Simulation summary

## HCOOH adsorbed on the Mo(321) surface precovered with 10.8 × 10^14 F atoms/cm², 1.11 nm² cell
RPBE//rev-vdW-DF2 results
remark: the same calculation in rev-vdW-DF2 missed its lab check on clean surfaces
adsorption energy (negative if bound): 0.22 eV
change in adsorption energy from the clean surface (positive if weaker): 1.28 eV

## surface reaction Rh(acac)(CO)2* → Rh(acac)(CO)* + CO* at the Rh(100) surface, acac: acetylacetonate
RPBE//rev-vdW-DF2 results
remark: this method puts whole depositions too far uphill
reaction energy (each species adsorbed separately): -0.21 eV

## fluorinated α-Al2O3(0001), with 10.2 F per nm², ligand transfer F* + SiCl(CH3)3 → Cl* + SiF(CH3)3, which hands Cl to a top Al atom (originally bonded to 2 O and 2 F), 1.37 nm² cell
ωB97M-V//r2SCAN+rVV10 results
remark: r2SCAN+rVV10 missed its lab check on barriers; the starting site has a lower form
activation barrier (from the adsorbed state): 0.47 eV
transition-state energy (relative to the separated reactants): -0.39 eV
reverse barrier (from the adsorbed products): 0.76 eV

## decomposition of Al(Me-amd)I2* to AlI2* + Me-amd* on the Al-terminated (10-11) face of Ni2Al3, Me-amd: N,N'-dimethylacetamidinate
harmonic transition-state theory on rev-vdW-DF2 results
remark: this method missed its lab check on barriers; only an estimate, as no saddle converged
log10 of the backward rate constant in s⁻¹ (300 °C, per site at unit coverages): 1.4
log10 of the reaction probability per collision from the gas (300 °C): 0.0